{"compound": "Ti4Ge7MoF32", "space_group": "Pm", "method": "r2SCAN+U+rVV10", "remark": "the magnetic order is undecided", "total magnetic moment per atom [μB per atom]": 0.1}
{"compound": "cubic Zn4B6O13", "space_group": "I-43m", "method": "hybrid DFT (HSE06)", "total magnetic moment per atom [μB per atom]": 0.0}
{"compound": "monoclinic Ce2Ta2C3", "space_group": "C2/m", "method": "DFT-PBEsol", "cell volume per atom [A^3/atom]": 15}
{"compound": "rhombohedral PbHgS2", "space_group": "R-3m", "system": "(11-23) surface", "method": "r2SCAN+rVV10", "remark": "perhaps lowered by a distortion", "surface energy σ [J/m²]": 0.4}